crystal	symmetry	system	method	remark	isotropic hyperfine coupling constant of ¹⁷⁷Hf [MHz]	dipolar ¹⁷⁷Hf hyperfine coupling constant T (A∥ = a_iso + 2T) [MHz]
ordered Hf₀.₅Zr₀.₅O₂	Pc, #7	W–vacancy defect pair (W_Hf–Vac_Hf), polar orthorhombic phase, Hf and Zr in alternate (001) planes, charge -1, spin 1/2, about C1 symmetry, nucleus: Hf with 7 O at 2.02 to 2.26 Å, 2.12 Å from the atom with the most spin	r²SCAN on HSE06 geometries	this charge is never the stable one; the isotropic part lacks core polarization	-21.0	0.82
monoclinic HfO₂	-	Lu–Zr defect pair (Lu_Hf–Zr_Hf), charge +1, spin 1, about C1 symmetry, nucleus: Hf with 7 O at 2.04 to 2.20 Å, 2.11 Å from the atom with the most spin	DD-PBE0 on HSE06 geometries	the isotropic part lacks core polarization	-9.66	-0.35